Calculated properties

Crystal, Space group, Case, Method, Remark, Result
Ir2AlGa, Fm-3m, using the Ir2ZnGa cell parameters, LDA, -, theoretical bandgap energy 0.00 eV
WSi, P4/nmm, under uniaxial strain of -1% in the [100] direction, r²SCAN, without LO-TO splitting, maximum zone-center phonon frequency (no LO-TO splitting) 391 1/cm
Ti5MoAl2C4, P-3m1, -, GGA-PBEsol, -, bulk resistivity at room temperature 35.1 μΩ·cm
Rh2GaB2, I4/mmm, -, HSE, -, average volume per atom 11.0 Å³ per atom
Fe3Mo3Ge2, R32, -, GGA-PBEsol, -, bulk modulus K 203 GPa
SnGe9, Imm2, -, r²SCAN, -, E_form 0.02 eV per atom
ScGa2Al2N5, R3m, "biaxial ε∥ = -0.5%, (0001) plane", GGA-PBEsol, without LO-TO splitting, maximum zone-center phonon frequency (no LO-TO splitting) 786 1/cm
LaCuSe2, Pmma, using the LaCuS2 cell parameters, HSE, -, theoretical bandgap energy 0.53 eV
WCo, Pmma, +1.5% biaxial strain in the (001) plane, r2SCAN+rVV10, -, N(E) within ~0.2 eV of EF 0.824 states/eV per atom; mean Fermi speed 3.909 10⁵ m/s; strain energy 9.942 meV atom⁻¹; avg. in-plane stress (+ = tension) 8.344 GPa
CaMgGe2Al, I-4m2, -, GGA-PBEsol, without LO-TO splitting, maximum zone-center phonon frequency (no LO-TO splitting) 302 1/cm
Hf2Au3, P4/nmm, -, MACE-MPA-0 (machine-learned potential), -, G_VRH 38.24 GPa; isotropic Young's modulus in the Voigt–Reuss–Hill (VRH) scheme 106.1 GPa; single-crystal elastic constant C11 164.7 GPa; single-crystal elastic constant C12 153.2 GPa; single-crystal elastic constant C13 133.0 GPa; single-crystal elastic constant C33 264.0 GPa
IrPd3In4, P4/mmm, -, r²SCAN, -, ρph(300 K) in the ab plane 12.42 μΩ·cm; e-ph resistivity at 300 K (I ∥ c) 11.59 μΩ·cm; electron-phonon mass enhancement parameter λ 0.380; electron mean free path λ (300 K) 11.89 nm
Li2CdSiS2Te2, Fmm2, -, r²SCAN, doubtful, direction-averaged optical dielectric constant 5.531; zero-frequency electronic refractive index (directional average) 2.352
Cu3Zn2Al, Cmmm, using the Au3Zn2Al cell parameters, r²SCAN, without LO-TO splitting, maximum zone-center phonon frequency (no LO-TO splitting) 194 1/cm
HfV3S3Se5, Pm, -, rVV10, -, average volume per atom 21.1 Å³ per atom
Cd2Zn3S4Se, I-4m2, -, GGA-PBEsol, doubtful, static dielectric constant 9.9
VAu5, Amm2, -, HSE, doubtful: this method may have relaxed the cell to another structure than the given one, N(E) within ~0.4 eV of EF 0.287 states/eV per atom; spin polarization near the Fermi level 7.94 %
Rb2CdThSe4, P2/m, -, GGA-PBEsol, -, theoretical direct band gap 1.762 eV
Ba3SiSe3SO, Cm, -, r²SCAN, doubtful, average electron effective mass 0.80 mₑ
Ga7P6As, R3m, -, PET-MAD-S 1.6 (machine-learned potential), -, single-crystal elastic constant C44 42.15 GPa; Poisson's ratio (Hill) 0.240; empirical Vickers hardness estimate 7.200 GPa; polycrystalline longitudinal elastic wave velocity vl 5.679 km/s; shear sound speed (polycrystalline) 3.323 km/s; θD from the mean sound velocity 400.4 K
TiNbVW, F-43m, 3 GPa, r²SCAN, -, length of lattice vector a 6.303 Å; D_calc 9.963 g cm⁻³; mean NN distance 2.729 Å; shortest center-to-vertex distance in the W coordination polyhedron 2.729 Å; largest W–ligand distance in the first coordination shell 2.729 Å; relative volume change -1.519 %
ZrAu2In, Pmmm, -, r2SCAN+SOC, doubtful: it includes the strain energy of another functional's geometry, E_form -0.45 eV per atom
V2Fe, P-3m1, at 5 GPa, HSE, -, average volume per atom 11.5 Å³ per atom
Ge5Si, I-4m2, "ε_biax = +1.6% in the (001) plane, all other strains zero", GFN1-xTB (tight binding), -, strain energy 5.873 meV atom⁻¹; avg. in-plane stress (+ = tension) 2.349 GPa